First-principles data

Compound & Case & Theory & Remark & min. E_f over sites (charge state +1) [eV] & E_form at the most stable site (q = -1, hydride only for q = -1) [eV] \\
\hline
H interstitial defect in a low-density amorphous InGaZnO4 network (4.75 g cm⁻³) & 168-atom supercell, sample 7, E_F at the CBM, referenced to ½H2 & DFT (r2SCAN) & a learned potential made the glass; not checked against measurements & -1.18 & 0.41 \\